Relaxed structures from a DFT study of these cases:
- a Si dangling bond (backed by two Si and one O) with added F near the interface of Hf0.5Zr0.5O2/SiO2 on Si(001)
- a Si dangling bond (backed by two Si and one O) near the interface of Hf0.5Zr0.5O2/SiO2 on Si(001)

They can include metastable forms and reference structures, such as a clean host or a free molecule. Learned potentials proposed many of the starting structures, and made any amorphous part.

A periodic cell (FH4Hf17O130Si122Zr16, charge -1), relaxed in r2SCAN:
290
Lattice="10.8885 0 0 0 10.8885 0 1.0861 -0.355 38.0228" pbc="T T T"
O 2.859 2.739 0.101
O 8.333 8.124 0.157
Si 4.036 3.866 0.279
Si 9.472 9.285 0.253
Si 1.602 1.738 0.406
Si 2.016 7.063 0.383
Si 4.116 9.396 0.408
Si 7.218 6.986 0.489
Si 7.517 1.813 0.571
Si 9.19 3.591 0.594
Si 0.253 8.169 1.535
Si 2.838 0.062 1.6
Si 5.679 2.799 1.648
Si 8.498 0.033 1.707
Si 3.041 5.473 1.719
Si 5.65 8.209 1.731
Si 0.114 2.774 1.837
Si 8.325 5.402 1.788
Si 4.274 1.392 2.967
Si 9.797 6.815 2.99
Si 1.544 9.547 2.996
Si 7.05 9.586 3.038
Si 1.57 4.162 3.061
Si 4.363 6.817 3.122
Si 9.798 1.311 3.188
Si 6.939 4.125 3.152
Si 5.641 0.044 4.363
Si 2.936 2.749 4.379
Si 8.356 2.723 4.434
Si 0.229 5.505 4.421
Si 2.928 8.198 4.379
Si 8.423 8.189 4.369
Si 0.268 -0.037 4.492
Si 5.663 5.486 4.539
Si 4.31 9.557 5.746
Si 1.617 1.385 5.8
Si 6.979 1.378 5.769
Si 4.264 4.095 5.805
Si 9.744 4.119 5.759
Si 1.584 6.845 5.77
Si 7.076 6.858 5.813
Si 9.752 9.515 5.801
Si 8.363 0.042 7.116
Si 5.649 2.747 7.141
Si 0.229 2.779 7.124
Si 2.925 5.485 7.138
Si 5.671 8.212 7.146
Si 3 0.037 7.15
Si 8.41 5.464 7.172
Si 0.252 8.165 7.163
Si 4.327 1.406 8.536
Si 9.716 1.462 8.469
Si 1.583 4.132 8.506
Si 6.999 4.108 8.505
Si 4.313 6.814 8.5
Si 1.668 9.534 8.492
Si 7.027 9.564 8.518
Si 9.757 6.816 8.551
F 9.871 9.666 8.685
Si 10.951 10.767 9.722
Si 5.693 0.037 9.882
Si 2.932 2.764 9.865
Si 8.346 2.752 9.868
Si 5.642 5.446 9.879
Si 11.104 5.45 9.897
Si 2.99 8.184 9.873
Si 8.364 8.183 9.924
Si 1.497 1.317 11.019
Si 9.692 4.099 11.225
Si 1.585 6.842 11.231
Si 6.978 6.815 11.243
Si 4.36 9.552 11.228
Si 7.039 1.368 11.3
Si 4.305 4.1 11.279
Si 9.691 9.54 11.368
Si 2.941 0.103 12.397
Si 11.073 2.639 12.426
Si 2.959 5.519 12.616
Si 8.337 5.47 12.601
Si 11.113 8.175 12.632
Si 5.677 2.732 12.67
Si 5.681 8.19 12.658
Si 8.318 -0.023 12.755
Si 1.521 4.037 13.719
Si 1.677 9.618 13.777
Si 4.272 1.308 13.936
Si 9.793 1.342 13.956
Si 9.732 6.811 13.971
Si 7.016 4.121 14.053
Si 4.248 6.925 14.066
Si 6.989 9.494 14.195
Si 2.627 2.519 15.074
Si 10.94 5.177 15.097
Si 0.564 0.196 15.191
Si 8.737 2.979 15.218
Si 3.279 8.777 15.25
Si 5.85 5.773 15.325
Si 5.08 10.408 15.274
Si 8.232 7.853 15.48
O 1.574 1.401 15.653
O 9.853 4.086 15.742
O 7.056 6.767 15.81
H 0.855 5.805 16.173
O 3.07 3.334 16.42
O 8.175 2.207 16.555
O 11.202 10.266 16.605
H 5.344 -0.035 16.675
O 5.102 5.417 16.739
O 2.486 8.647 16.724
O 8.901 8.119 16.977
Si 1.284 9.367 17.56
O 6.481 3.586 17.948
Si 7.859 2.743 18.04
Si 2.594 3.387 17.959
O 10.025 5.931 18.004
O 1.068 3.981 18.086
Si 5.301 4.673 18.142
Si 9.78 7.523 18.204
O 11.218 8.261 18.264
O 2.675 1.909 18.59
O 9.225 3.489 18.554
Si 10.506 4.513 18.64
O 3.819 4.218 18.661
O 1.97 10.259 18.733
O 7.445 1.536 19.01
O 5.91 5.614 19.32
Si 2.069 0.769 19.539
O 8.994 7.749 19.644
O 11.455 1.282 19.918
O 6.649 10.106 20.008
O 10.754 4.78 20.217
Si 7.526 0.573 20.284
O 9.119 0.266 20.467
Si 6.372 5.232 20.823
O 2.935 0.606 20.896
Si 10.384 1.042 21.075
O 7.829 4.6 21.096
Si 9.206 8.023 21.229
Hf 5.998 8.828 21.332
O 5.298 4.178 21.474
O 6.358 6.702 21.534
O 10.392 8.982 21.565
O 7.08 1.235 21.683
O 3.271 5.773 21.707
Zr 9.739 4.495 21.817
O 10.028 2.429 21.913
O 4.144 8.258 21.941
O 9.354 6.631 22.11
O 7.866 8.611 22.056
O 2.861 3.16 22.199
Si 3.904 4.379 22.231
O 1.549 7.687 22.194
O 11.03 0.3 22.371
Si 3.021 7.195 22.418
O 5.403 10.298 22.607
Hf 3.155 1.058 22.8
Zr 0.685 9.241 23.146
O 11.312 4.811 23.173
O 2.577 9.987 23.312
Zr 7.595 6.657 23.363
Hf 6.586 0.871 23.57
O 4.902 1.962 23.611
O 1.601 1.828 23.769
O 3.85 4.604 23.893
O 6.468 5.03 23.854
Hf 10.438 1.563 23.976
O 8.417 1.984 24.037
O 8.867 4.888 23.968
O 3.343 7.207 24.091
O 5.88 7.629 24.096
Hf 1.855 3.837 24.209
Zr 4.437 9.213 24.163
O 11.48 7.845 24.722
Zr 10.438 6.034 24.779
O 8.733 7.477 24.837
O 10.625 10.646 24.79
O 6.257 10.163 24.922
Hf 5.041 5.942 25.026
O 3.722 0.336 25.111
Zr 7.523 3.632 25.061
O 10.995 3.09 25.297
O 1.401 5.483 25.507
O 6.584 1.691 25.583
Zr 4.544 2.222 25.782
O 2.703 3.027 25.952
O 5.593 4.041 25.973
Hf 2.154 7.325 26.064
O 3.713 8.77 26.086
O 6.714 6.282 26.361
O 3.774 6.05 26.564
O 8.628 9.756 26.586
O 9.791 6.002 26.662
Zr 6.825 -0.243 26.808
Hf 8.306 7.591 26.839
Hf 10.531 10.448 26.838
O 1.462 0.793 26.913
O 1.269 9.128 26.928
O 8.003 3.754 26.968
Zr 3.027 10.478 26.967
O 9.936 1.477 27.109
Hf 0.926 2.731 27.201
O 4.721 0.883 27.402
O 6.516 8.798 27.62
Zr 6.498 4.929 27.942
O 1.89 6.875 28.103
O 9.957 7.927 28.109
O 7.293 1.139 28.242
O 10.395 3.929 28.261
O 2.241 3.762 28.388
Hf 8.883 2.513 28.459
O 4.902 3.651 28.483
Zr 3.354 5.472 28.558
O 8.023 6.181 28.608
Hf 9.955 5.865 28.827
O 5.212 6.402 28.919
O 10.606 10.341 28.931
O 2.772 9.707 28.954
Zr 11.709 8.517 29.057
Zr 5.613 1.882 29.268
O 0.904 1.869 29.422
O 7.294 3.472 29.47
Hf 5.775 8.33 29.459
O 5.417 10.469 29.716
O 3.728 1.498 29.95
O 11.074 6.928 30.198
Hf 2.347 2.954 30.278
O 9.252 1.883 30.35
O 2.908 5.087 30.45
O 7.381 8.2 30.452
Hf 3.614 10.36 30.594
Zr 10.882 0.491 30.669
O 9.542 4.684 30.797
O 4.415 8.47 30.965
O 0.896 9.363 30.978
O 5.83 2.524 31.319
Zr 7.913 3.257 31.491
O 1.971 0.864 31.673
O 1.035 3.681 31.716
Si 10.567 4.509 32.025
Si 7.709 8.414 32.02
O 7.071 4.97 32.143
O 3.482 3.356 32.155
Hf 11.162 7.865 32.232
O 2.393 7.214 32.333
O 9.171 7.855 32.281
O 9.875 0.124 32.386
O 7.464 9.965 32.378
Si 4.826 2.6 32.603
Zr 2.507 5.175 32.562
O 7.779 1.71 32.713
O 11.218 5.814 32.707
O 6.5 7.614 32.85
O 3.211 9.839 32.765
Si 8.394 0.255 33.018
O 4.278 1.107 32.971
O 4.732 5.957 33.04
Hf 4.056 7.957 33.038
Si 2.757 0.479 33.069
O 9.746 3.601 33.13
Si 6.379 5.96 33.184
O 5.438 3.33 33.924
O 11.197 8.733 34.006
O 1.929 0.784 34.383
O 2.434 5.226 34.517
O 8.232 0.072 34.635
O 7.194 5.846 34.587
Si 9.978 3.447 34.797
O 3.409 7.64 34.891
O 11.506 2.889 35.119
O 8.779 2.518 35.313
O 9.641 4.924 35.343
O 9.26 7.48 35.305
O 3.479 2.561 35.383
Si 10.751 8.162 35.445
Si 1.954 1.964 35.513
Si 5.106 2.819 35.46
Si 2.441 6.485 35.541
Si 7.8 1.258 35.65
O 6.188 1.588 35.601
Si 8.493 6.074 35.556
O 11.818 7.001 35.807
O 5.437 3.835 36.687
O 10.811 9.254 36.669
O 1.868 1.279 36.973
O 2.874 5.915 36.993
O 8.159 0.807 37.142
O 7.878 6.008 37.051
H 5.846 9.608 37.212
H 10.745 3.646 37.275
O 4.122 7.903 37.945

A periodic cell (FH4Hf17O130Si122Zr16, net moment 1 μB), relaxed in r2SCAN:
290
Lattice="10.8885 0 0 0 10.8885 0 1.0861 -0.355 38.0228" pbc="T T T"
O 2.88 2.762 0.135
O 8.341 8.14 0.188
Si 9.478 9.305 0.248
Si 4.058 3.889 0.275
Si 1.623 1.758 0.413
Si 2.037 7.085 0.372
Si 4.141 9.414 0.416
Si 7.231 6.993 0.496
Si 7.553 1.832 0.554
Si 9.227 3.61 0.592
Si 0.275 8.203 1.519
Si 2.864 0.082 1.606
Si 5.722 2.822 1.624
Si 8.506 0.049 1.714
Si 3.06 5.498 1.714
Si 5.666 8.22 1.747
Si 8.352 5.413 1.792
Si 0.137 2.792 1.851
Si 4.341 1.406 2.937
Si 9.817 6.857 2.97
Si 1.556 9.572 2.995
Si 1.595 4.191 3.062
Si 4.37 6.834 3.134
Si 7.06 9.6 3.056
Si 9.812 1.322 3.188
Si 6.964 4.132 3.152
Si 3.016 2.781 4.317
Si 5.653 0.055 4.387
Si 8.375 2.725 4.434
Si 0.252 5.559 4.401
Si 2.937 8.229 4.382
Si 8.436 8.197 4.372
Si 0.283 -0.015 4.495
Si 5.687 5.5 4.53
Si 1.727 1.393 5.703
Si 9.737 4.185 5.708
Si 7.002 1.389 5.792
Si 4.295 4.112 5.796
Si 1.598 6.886 5.781
Si 7.087 6.863 5.819
Si 9.766 9.524 5.808
Si 4.301 9.571 5.778
Si 0.573 3.084 6.809
Si 8.307 -0.056 7.104
Si 5.648 2.744 7.146
Si 2.993 5.552 7.112
Si 5.673 8.206 7.142
Si 2.958 0.038 7.171
Si 8.408 5.461 7.174
Si 0.219 8.171 7.173
F 10.575 2.044 7.95
Si 4.321 1.392 8.535
Si 7.006 4.089 8.509
Si 1.678 4.239 8.495
Si 4.334 6.849 8.507
Si 9.753 6.817 8.549
Si 1.568 9.541 8.515
Si 7.006 9.529 8.538
Si 9.41 1.048 8.808
Si 2.944 2.788 9.836
Si 5.679 0.026 9.889
Si 8.254 2.714 9.949
Si 5.648 5.444 9.87
Si 11.102 5.441 9.885
Si 2.949 8.185 9.862
Si 8.361 8.162 9.9
Si 11.047 10.752 9.953
Si 1.539 1.381 11.085
Si 9.688 4.073 11.212
Si 1.58 6.818 11.232
Si 6.983 6.802 11.247
Si 4.34 9.534 11.218
Si 4.308 4.098 11.287
Si 6.966 1.345 11.363
Si 9.681 9.461 11.362
Si 2.949 0.087 12.417
Si 11.049 2.645 12.462
Si 8.339 5.446 12.596
Si 2.958 5.509 12.615
Si 11.11 8.125 12.647
Si 5.67 8.177 12.65
Si 8.309 -0.053 12.733
Si 5.634 2.73 12.716
Si 1.523 4.035 13.729
Si 1.659 9.605 13.775
Si 4.246 1.299 13.973
Si 9.768 1.311 13.955
Si 9.722 6.78 13.985
Si 7.007 4.115 14.063
Si 4.242 6.912 14.065
Si 6.986 9.471 14.188
Si 2.599 2.509 15.098
Si 10.934 5.156 15.112
Si 0.541 0.177 15.197
Si 8.719 2.953 15.225
Si 3.268 8.765 15.247
Si 5.836 5.764 15.339
Si 5.08 10.39 15.274
Si 8.227 7.839 15.491
O 1.526 1.401 15.65
O 9.853 4.048 15.723
O 7.039 6.767 15.806
H 0.85 5.784 16.184
O 3.045 3.326 16.431
O 8.161 2.182 16.555
O 11.188 10.237 16.597
H 5.351 -0.063 16.674
O 5.082 5.413 16.742
O 2.477 8.638 16.712
O 8.9 8.108 16.973
Si 1.277 9.352 17.566
O 6.468 3.578 17.913
Si 7.842 2.731 18.044
Si 2.577 3.379 17.979
O 10.012 5.915 17.988
O 1.052 3.973 18.089
Si 5.292 4.662 18.149
Si 9.774 7.506 18.212
O 11.216 8.238 18.255
O 9.211 3.48 18.538
O 2.663 1.895 18.591
O 3.81 4.209 18.663
Si 10.49 4.504 18.652
O 1.965 10.253 18.721
O 7.416 1.532 19.012
O 5.914 5.598 19.318
Si 2.061 0.756 19.551
O 8.989 7.739 19.641
O 11.445 1.264 19.919
O 6.636 10.099 20.008
O 10.736 4.78 20.219
Si 7.511 0.565 20.289
O 9.108 0.266 20.452
Si 6.372 5.227 20.83
O 2.929 0.591 20.899
Si 10.371 1.034 21.078
O 7.827 4.588 21.091
Si 9.203 8.019 21.23
Hf 5.991 8.826 21.346
O 5.295 4.174 21.474
O 6.361 6.7 21.53
O 10.397 8.974 21.547
O 7.074 1.228 21.686
O 3.268 5.767 21.709
Zr 9.73 4.488 21.834
O 10.023 2.426 21.907
O 4.138 8.252 21.935
O 9.346 6.627 22.107
O 7.867 8.613 22.056
O 2.864 3.151 22.199
Si 3.902 4.373 22.236
O 1.544 7.679 22.196
O 11.006 0.29 22.375
Si 3.017 7.189 22.42
O 5.39 10.301 22.613
Hf 3.156 1.052 22.809
Zr 0.679 9.233 23.146
O 11.31 4.806 23.175
O 2.568 9.981 23.313
Zr 7.594 6.661 23.371
Hf 6.583 0.869 23.579
O 4.901 1.963 23.616
O 1.595 1.821 23.765
O 3.848 4.6 23.896
O 6.466 5.032 23.855
Hf 10.434 1.557 23.983
O 8.414 1.984 24.037
O 8.865 4.886 23.966
O 3.341 7.204 24.093
O 5.877 7.631 24.092
Hf 1.852 3.832 24.212
Zr 4.429 9.212 24.169
O 11.478 7.84 24.723
Zr 10.438 6.029 24.786
O 8.734 7.476 24.84
O 10.624 10.643 24.796
O 6.253 10.161 24.927
Hf 5.039 5.942 25.028
O 3.717 0.335 25.108
Zr 7.52 3.63 25.065
O 10.993 3.087 25.299
O 1.401 5.479 25.509
O 6.583 1.69 25.587
Zr 4.542 2.223 25.787
O 2.7 3.023 25.954
O 5.591 4.041 25.974
Hf 2.151 7.323 26.067
O 3.71 8.768 26.089
O 6.713 6.282 26.362
O 3.773 6.049 26.567
O 8.626 9.756 26.59
O 9.79 6 26.666
Zr 6.822 -0.245 26.813
Hf 8.305 7.592 26.844
Hf 10.529 10.447 26.843
O 1.46 0.792 26.92
O 1.267 9.127 26.931
O 8.001 3.754 26.97
Zr 3.024 10.477 26.968
O 9.934 1.477 27.113
Hf 0.924 2.731 27.205
O 4.717 0.882 27.404
O 6.517 8.795 27.625
Zr 6.497 4.931 27.945
O 1.885 6.871 28.105
O 9.958 7.927 28.111
O 7.29 1.139 28.247
O 10.394 3.929 28.267
O 2.241 3.762 28.394
Hf 8.881 2.513 28.461
O 4.902 3.649 28.486
Zr 3.352 5.473 28.56
O 8.023 6.181 28.611
Hf 9.956 5.867 28.83
O 5.211 6.402 28.923
O 10.606 10.34 28.938
O 2.773 9.704 28.953
Zr 11.71 8.519 29.058
Zr 5.611 1.882 29.271
O 0.907 1.87 29.431
O 7.294 3.474 29.474
Hf 5.777 8.33 29.463
O 5.412 10.466 29.718
O 3.729 1.497 29.961
O 11.071 6.933 30.206
Hf 2.35 2.955 30.284
O 9.251 1.884 30.355
O 2.91 5.09 30.456
O 7.383 8.201 30.46
Hf 3.61 10.358 30.595
Zr 10.884 0.493 30.672
O 9.544 4.685 30.807
O 4.416 8.469 30.973
O 0.91 9.367 30.98
O 5.835 2.522 31.326
Zr 7.915 3.26 31.49
O 1.973 0.869 31.687
O 1.041 3.687 31.724
Si 10.573 4.515 32.031
Si 7.712 8.42 32.025
O 3.489 3.362 32.164
O 7.079 4.971 32.158
Hf 11.166 7.869 32.228
O 2.398 7.219 32.34
O 9.174 7.866 32.293
O 9.879 0.124 32.393
O 7.464 9.972 32.384
Si 4.831 2.603 32.607
Zr 2.512 5.181 32.563
O 7.788 1.72 32.728
O 11.222 5.82 32.714
O 3.219 9.845 32.775
O 6.505 7.619 32.86
Si 8.398 0.26 33.02
O 4.283 1.117 32.994
Hf 4.063 7.963 33.037
Si 2.764 0.484 33.078
O 9.759 3.607 33.144
O 4.737 5.961 33.054
Si 6.385 5.965 33.193
O 5.448 3.334 33.93
O 11.208 8.733 34.011
O 1.943 0.79 34.401
O 2.43 5.234 34.525
O 8.239 0.075 34.64
O 7.2 5.852 34.601
Si 9.99 3.455 34.803
O 3.414 7.653 34.899
O 11.517 2.896 35.142
O 8.797 2.524 35.332
O 9.268 7.486 35.325
O 3.493 2.57 35.41
O 9.65 4.928 35.364
Si 10.759 8.169 35.446
Si 1.967 1.973 35.521
Si 5.12 2.828 35.461
Si 2.446 6.497 35.539
Si 7.815 1.264 35.65
O 6.204 1.602 35.626
Si 8.501 6.078 35.561
O 11.828 7.019 35.838
O 5.449 3.852 36.69
O 10.805 9.271 36.671
O 1.884 1.296 36.993
O 2.89 5.93 36.996
O 8.184 0.807 37.145
O 7.888 6.018 37.065
H 5.883 9.636 37.235
H 10.81 3.685 37.292
O 4.15 7.922 37.951

A periodic cell (FH4Hf17O130Si122Zr16, charge +1), relaxed in r2SCAN:
290
Lattice="10.8885 0 0 0 10.8885 0 1.0861 -0.355 38.0228" pbc="T T T"
O 2.843 2.716 0.151
O 8.307 8.09 0.217
Si 9.45 9.246 0.248
Si 4.02 3.845 0.27
Si 1.568 1.727 0.388
Si 1.994 7.03 0.359
Si 4.086 9.375 0.389
Si 7.499 1.777 0.543
Si 7.188 6.942 0.476
Si 9.174 3.549 0.574
Si 0.234 8.13 1.531
Si 2.784 0.035 1.57
Si 5.668 2.767 1.636
Si 8.475 0.002 1.696
Si 3.018 5.448 1.712
Si 5.612 8.17 1.709
Si 0.091 2.756 1.843
Si 8.298 5.345 1.768
Si 4.215 1.369 2.913
Si 9.784 6.741 2.955
Si 1.514 9.524 2.992
Si 7.014 9.546 3.002
Si 1.551 4.148 3.067
Si 4.332 6.791 3.117
Si 9.773 1.281 3.175
Si 6.93 4.077 3.156
Si 5.536 -0.018 4.28
Si 8.377 8.095 4.293
Si 2.922 2.729 4.369
Si 8.352 2.673 4.447
Si 0.205 5.471 4.443
Si 2.895 8.175 4.374
Si 5.642 5.449 4.519
Si 0.242 10.843 4.493
Si 6.847 1.328 5.654
Si 9.732 9.396 5.702
Si 1.612 1.371 5.806
Si 4.257 4.073 5.803
Si 9.737 4.075 5.802
Si 1.562 6.84 5.784
Si 7.057 6.813 5.794
Si 4.266 9.526 5.752
Si 8.062 10.589 6.803
Si 5.648 2.714 7.141
Si 2.964 5.519 7.131
Si 5.658 8.177 7.121
Si 2.969 0.024 7.164
Si 0.363 2.857 7.168
Si 8.408 5.455 7.172
Si 11.092 8.159 7.173
F 9.048 0.937 7.562
Si 4.324 1.39 8.538
Si 7.03 4.078 8.501
Si 1.665 4.214 8.541
Si 4.327 6.827 8.509
Si 1.585 9.541 8.496
Si 6.996 9.505 8.542
Si 9.76 6.81 8.555
Si 10.052 1.688 8.796
Si 11.136 -0.028 9.918
Si 5.719 0.061 9.886
Si 3.002 2.817 9.87
Si 5.684 5.454 9.876
Si 11.137 5.488 9.922
Si 2.978 8.207 9.868
Si 8.401 8.186 9.902
Si 8.381 2.814 9.975
Si 1.618 1.43 11.14
Si 4.381 9.568 11.218
Si 7.063 1.378 11.328
Si 4.359 4.13 11.312
Si 9.735 4.173 11.295
Si 7.015 6.836 11.254
Si 1.621 6.862 11.254
Si 9.719 9.556 11.313
Si 3.019 0.12 12.454
Si 11.091 2.691 12.493
Si 2.998 5.544 12.637
Si 11.143 8.206 12.622
Si 8.354 -0.014 12.746
Si 5.717 2.757 12.703
Si 8.367 5.525 12.653
Si 5.7 8.209 12.654
Si 1.568 4.077 13.758
Si 1.701 9.644 13.782
Si 4.323 1.343 13.988
Si 9.81 1.352 13.976
Si 9.773 6.864 13.999
Si 7.044 4.152 14.084
Si 4.281 6.951 14.079
Si 7.019 9.502 14.191
Si 2.658 2.549 15.114
Si 10.977 5.216 15.128
Si 0.587 0.21 15.208
Si 8.757 2.995 15.245
Si 3.301 8.798 15.264
Si 5.122 10.422 15.294
Si 5.866 5.798 15.359
Si 8.263 7.883 15.511
O 1.595 1.421 15.636
O 9.883 4.109 15.71
O 7.087 6.791 15.794
H 0.89 5.842 16.2
O 3.081 3.363 16.446
O 8.204 2.213 16.562
O 11.225 10.268 16.596
H 5.415 -0.042 16.692
O 2.503 8.663 16.716
O 5.102 5.464 16.753
O 8.925 8.152 16.987
Si 1.305 9.382 17.581
O 6.493 3.616 17.873
Si 2.6 3.413 17.998
O 10.039 5.949 17.981
Si 7.863 2.767 18.054
O 1.075 4.011 18.086
Si 5.319 4.694 18.156
Si 9.797 7.536 18.229
O 11.24 8.27 18.258
O 9.233 3.518 18.532
O 2.68 1.927 18.596
O 3.837 4.243 18.67
Si 10.513 4.541 18.664
O 2.001 10.287 18.718
O 7.416 1.577 19.02
O 5.95 5.619 19.319
Si 2.084 0.786 19.563
O 9.002 7.761 19.644
O 0.576 1.282 19.917
O 6.647 10.125 19.999
O 10.755 4.816 20.225
Si 7.522 0.59 20.289
O 9.122 0.295 20.427
Si 6.391 5.248 20.839
O 2.954 0.612 20.903
Si 10.381 1.054 21.073
O 7.843 4.603 21.088
Si 9.212 8.042 21.238
Hf 6.002 8.853 21.346
O 5.306 4.196 21.468
O 6.378 6.724 21.529
O 10.411 8.994 21.536
O 7.091 1.241 21.691
O 3.278 5.782 21.699
Zr 9.742 4.507 21.844
O 10.033 2.447 21.898
O 4.151 8.267 21.928
O 9.353 6.648 22.109
O 7.878 8.642 22.056
O 2.877 3.165 22.195
Si 3.912 4.39 22.232
O 1.556 7.698 22.185
O 11.008 0.306 22.37
Si 3.028 7.204 22.413
O 5.394 10.322 22.612
Hf 3.171 1.069 22.821
Zr 0.69 9.247 23.142
O 11.323 4.825 23.173
O 2.576 9.996 23.309
Zr 7.602 6.681 23.376
Hf 6.592 0.883 23.585
O 4.913 1.981 23.624
O 1.601 1.836 23.76
O 6.477 5.049 23.848
O 3.854 4.619 23.89
Hf 10.44 1.568 23.98
O 8.421 1.999 24.034
O 8.875 4.899 23.959
O 3.349 7.219 24.086
O 5.884 7.647 24.092
Hf 1.864 3.845 24.211
Zr 4.435 9.226 24.168
O 11.488 7.848 24.715
Zr 10.445 6.039 24.789
O 8.744 7.487 24.845
O 10.63 10.652 24.789
O 6.259 10.171 24.924
Hf 5.045 5.954 25.023
O 3.722 0.348 25.106
Zr 7.526 3.643 25.061
O 10.997 3.101 25.293
O 1.408 5.488 25.511
O 6.593 1.698 25.592
Zr 4.552 2.233 25.8
O 2.707 3.032 25.949
O 5.598 4.052 25.962
Hf 2.158 7.332 26.063
O 3.715 8.778 26.086
O 6.719 6.285 26.357
O 3.779 6.057 26.563
O 8.631 9.756 26.59
O 9.792 6 26.666
Zr 6.827 -0.248 26.813
Hf 8.307 7.594 26.847
Hf 10.532 10.453 26.835
O 1.462 0.799 26.914
O 1.267 9.13 26.928
O 8.003 3.755 26.97
Zr 3.025 10.483 26.967
O 9.935 1.482 27.104
Hf 0.921 2.735 27.195
O 4.723 0.875 27.405
O 6.521 8.791 27.624
Zr 6.495 4.928 27.937
O 1.887 6.874 28.103
O 9.955 7.922 28.118
O 7.293 1.132 28.248
O 10.393 3.926 28.267
O 2.239 3.756 28.389
Hf 8.88 2.511 28.457
O 4.901 3.631 28.458
Zr 3.347 5.469 28.548
O 8.019 6.175 28.609
Hf 9.95 5.862 28.828
O 5.206 6.391 28.919
O 10.604 10.339 28.93
O 2.768 9.702 28.951
Zr 11.706 8.515 29.054
Zr 5.609 1.875 29.262
O 0.896 1.865 29.429
O 7.285 3.465 29.471
Hf 5.771 8.319 29.457
O 5.41 10.454 29.715
O 3.725 1.49 29.957
O 11.069 6.925 30.208
Hf 2.343 2.944 30.274
O 9.242 1.879 30.356
O 2.909 5.081 30.449
O 7.374 8.182 30.456
Hf 3.609 10.351 30.589
Zr 10.874 0.487 30.665
O 9.529 4.677 30.804
O 4.41 8.458 30.972
O 0.894 9.36 30.979
O 5.825 2.513 31.324
Zr 7.904 3.246 31.482
O 1.966 0.859 31.68
O 1.03 3.681 31.715
Si 10.56 4.505 32.024
Si 7.697 8.408 32.02
O 3.473 3.349 32.161
O 7.066 4.959 32.15
Hf 11.148 7.857 32.216
O 2.381 7.211 32.338
O 9.158 7.855 32.3
O 9.867 0.112 32.389
O 7.447 9.961 32.372
Zr 2.498 5.172 32.542
Si 4.817 2.593 32.599
O 7.775 1.71 32.733
O 11.205 5.808 32.714
O 3.211 9.833 32.776
O 6.49 7.608 32.858
Si 8.384 0.246 33.007
O 4.271 1.109 32.999
O 4.72 5.948 33.04
Hf 4.048 7.951 33.028
Si 2.754 0.472 33.069
O 9.744 3.59 33.135
Si 6.366 5.954 33.176
O 5.426 3.326 33.929
O 11.195 8.709 34.016
O 1.924 0.774 34.39
O 2.418 5.2 34.513
O 8.222 0.051 34.63
O 7.176 5.833 34.591
Si 9.968 3.432 34.787
O 3.402 7.621 34.902
O 11.494 2.883 35.136
O 8.784 2.497 35.339
O 9.25 7.459 35.337
O 3.471 2.547 35.422
Si 5.096 2.806 35.449
O 9.628 4.901 35.361
Si 10.747 8.132 35.439
Si 1.941 1.959 35.501
Si 8.479 6.05 35.542
Si 2.431 6.461 35.522
Si 7.791 1.239 35.63
O 6.182 1.583 35.617
O 11.815 6.984 35.842
O 5.42 3.815 36.699
O 10.787 9.221 36.685
O 1.835 1.281 36.977
O 2.86 5.877 36.988
O 7.859 5.976 37.049
O 8.136 0.769 37.135
H 5.825 9.596 37.208
H 10.761 3.624 37.277
O 4.095 7.879 37.952
